DFT results

harmonic transition-state theory on rev-vdW-DF2 predicts that Al(CH3CH(CH2)CH3)2Br* → Al(CH3CH(CH2)CH3)Br* + CH3CH(CH2)CH3* on the Al-terminated Al3Ti(110) surface (remark: this method missed its lab check on barriers; no saddle, as the path falls straight to the products) has a log10 of the forward rate coefficient in s⁻¹ at 200 °C of 13.0, a log10 of the forward rate coefficient in s⁻¹ at 300 °C of 13.1, a log10 of the forward rate coefficient in s⁻¹ at 400 °C of 13.1, a 300 °C reverse rate constant per site at unit coverages, log10(k/s⁻¹) of 9.3 and a log10 γ at 300 °C, γ = reaction probability per gas-surface collision of 0.0.